Simulation summary

Calculations on substitutional germanium on the silicon site adjacent to substitutional aluminum on the silicon site (GeSi–AlSi) in α-quartz SiO2 (charge 0, spin 1/2, about C1 symmetry, nucleus: O with 1 Ge at 1.80 Å and 1 Al at 1.84 Å, with the most spin) with HSE06 hybrid DFT (remark: HSE06, which gave the structure, may spread the hole too far) yield an isotropic ¹⁷O hyperfine coupling a of -44.1 MHz, an axial ¹⁷O hyperfine coupling b (A∥ = a + 2b) of -115 MHz, a quadrupole coupling eQVzz/h of ¹⁷O of -11.3 MHz, a field-gradient asymmetry η of 0.84, a net spin on the atom (in its Voronoi cell) of 0.757 electrons and a net s spin on the atom (in its PAW sphere) of 0.011 electrons.